Computed values

With DFT-HSE06, we obtain for Cu2CdGeS2Se2 (space group Fmm2, #42) (biaxially strained by -3.6% in the (001) plane, cell otherwise fixed) a lowest zone-center optical phonon frequency (negative if imaginary) of 44.83 cm⁻¹. With SevenNet-l3i5 (machine-learned potential), we obtain for CsRbSrSe2O8 (space group R3m) a formation energy from the elements of -1.53 eV atom⁻¹. With HSEsol, we obtain for ordered Mg0.5Cd0.5S (space group P4/mmm, #123) (same cell size and shape as MgCdSe2) a lowest zone-center optical phonon frequency (negative if imaginary) of 52.66 cm⁻¹. Calculations on HfZrMn4 (space group F-43m) (+0.5% uniaxial strain along [110]) with DFT-HSE06 (remark: doubtful) yield an E_strain of 0.256 meV per atom and a uniaxial stress (+ tensile, − compressive) of 0.874 GPa.